We ran r²SCAN+rVV10 on LiHg<sub>2</sub>InS<sub>4</sub> [I-4] and found that its crystal density is 5.67 g cm⁻³, its energy above the lowest-energy combination of other phases is 23 meV per atom and its cohesive energy is 2.92 eV per atom.

In the lab, MnS (F-43m) shows a density of 3.3 g/cm³ (β). In the lab, MnS (NaCl type, Fm-3m) shows a cohesive energy of 182.6 kcal/mol. When zinc blende MnS is calculated with r²SCAN+rVV10, the crystal density is 3.45 g cm⁻³, the energy above the lowest-energy combination of other phases is -66 meV per atom and the cohesive energy is 4.37 eV per atom.

When La2Ac2AlN3 [I4mm] is calculated with DFT (r2SCAN), the crystal density is 7.53 g cm⁻³, the energy above the lowest-energy combination of other phases is 48 meV per atom, the cohesive energy is 5.25 eV per atom and the total density of states (TDOS) at E<sub>F</sub> is 0.37 per eV per atom.

We ran DFT (r2SCAN) on Sr<sub>2</sub>Al<sub>8</sub>C<sub>7</sub> [R-3m] and found that its crystal density is 3.57 g cm⁻³, its energy above the lowest-energy combination of other phases is 22 meV per atom and its cohesive energy is 5.24 eV per atom.

When Hf<sub>4</sub>B<sub>2</sub>AsTe [Pmma] is calculated with DFT (r2SCAN), the crystal density is 10.95 g cm⁻³, the energy above the lowest-energy combination of other phases is 64 meV per atom, the cohesive energy is 6.26 eV per atom and the total density of states (TDOS) at E<sub>F</sub> is 0.37 per eV per atom.

We ran r²SCAN+rVV10 on CsLi<sub>2</sub>TlTiO<sub>4</sub> [Ima2] and found that its crystal density is 5.49 g cm⁻³, its energy above the lowest-energy combination of other phases is 82 meV per atom and its cohesive energy is 4.76 eV per atom.

When Pt2Zn [P2/m] is calculated with DFT (r2SCAN), the crystal density is 17.28 g cm⁻³, the energy above the lowest-energy combination of other phases is 21 meV per atom, the cohesive energy is 4.71 eV per atom and the total density of states (TDOS) at E<sub>F</sub> is 0.47 per eV per atom.

In experiments on Ta4AlC3 (P63/mmc), the density is 13.18 g/cm³. We ran DFT (r2SCAN) on Ta<sub>4</sub>AlC<sub>3</sub> [P6<sub>3</sub>/mmc] and found that its crystal density is 12.78 g cm⁻³, its energy above the lowest-energy combination of other phases is 4 meV per atom, its cohesive energy is 7.94 eV per atom and its total density of states (TDOS) at E<sub>F</sub> is 0.35 per eV per atom.

When BaSc2OsGe [P4/nmm] is calculated with DFT (r2SCAN), the crystal density is 6.71 g cm⁻³, the energy above the lowest-energy combination of other phases is -62 meV per atom, the cohesive energy is 5.10 eV per atom and the total density of states (TDOS) at E<sub>F</sub> is 0.06 per eV per atom.

When Ni<sub>21</sub>Ga<sub>2</sub>B<sub>6</sub> [Fm-3m] is calculated with DFT (r2SCAN), the crystal density is 8.56 g cm⁻³, the energy above the lowest-energy combination of other phases is -10 meV per atom, the cohesive energy is 5.11 eV per atom and the total density of states (TDOS) at E<sub>F</sub> is 0.53 per eV per atom.

When Cs<sub>8</sub>Zn<sub>11</sub>GeS<sub>16</sub> [P1] is calculated with DFT (r2SCAN), the crystal density is 4.16 g cm⁻³, the energy above the lowest-energy combination of other phases is 35 meV per atom and the cohesive energy is 3.14 eV per atom.

Experiment gives Ca2SnS4 (orthorhombic, Pnma) a density of 2.9256 g/cm³ (calculated from X-ray cell). When Ca<sub>2</sub>SnS<sub>4</sub> [Cmmm] is calculated with r²SCAN+rVV10, the crystal density is 3.12 g cm⁻³, the energy above the lowest-energy combination of other phases is 30 meV per atom and the cohesive energy is 4.48 eV per atom.